Computed values

MACE-MPA-0 (machine-learned potential) run on rutile-type O₂Te finished: lowest q = 0 optical phonon frequency ν_opt (minus sign if imaginary) = -305.7 cm⁻¹